- reaction Mo(CH2CHCH2)Cp(CO)2* + O* → Mo(CH2CCH2)Cp(CO)2* + OH* on Mo(111): r2SCAN+rVV10//rev-vdW-DF2 (remark: the same calculation in rev-vdW-DF2 missed its lab check) activation barrier from the separately adsorbed reactants 1.17 eV
- surface reaction RuCl₄(ads) + Zn(ads) → RuCl₃(ads) + ZnCl(ads) on Ru(0001): RPBE//rev-vdW-DF2 (remark: the saddle is only one stage's, and another may be higher; a lower path, on which other bonds change too, may exist; DFT didn't follow the whole path) activation barrier from the separately adsorbed reactants 0.36 eV